DFT results

Within DD-PBE0 on HSE06 geometries, the (S$_{\mathrm{Si}}$–Au$_{\mathrm{Si}}$) defect complex in diamond cubic elemental silicon (charge 0, spin 1/2, about Cs symmetry) is found to have a net spin on all the Au atoms of 0.19 electrons, a net spin on all the S atoms of 0.01 electrons and a net spin on all the Si atoms of 0.80 electrons.
Within PBEsol on HSE06 geometries, Au$_{\mathrm{Ga}}$ in indium gallium zinc oxide (InGaZnO$_{4}$) in P2/m (Ga and Zn ordered in rows, charge -1, spin 1/2, about Cs symmetry) is found to have a net spin on all the Au atoms of 0.46 electrons, a net spin on all the Ga atoms of 0.01 electrons, a net spin on all the In atoms of 0.00 electrons, a net spin on all the O atoms of 0.53 electrons and a net spin on all the Zn atoms of 0.01 electrons.
Au$_{\mathrm{C}}$ in cubic diamond (carbon) (charge +1, spin 1, about C3v symmetry) was studied in hybrid DFT (HSE06), where its net spin on all the Au atoms equals 0.37 electrons and its net spin on all the C atoms equals 1.63 electrons.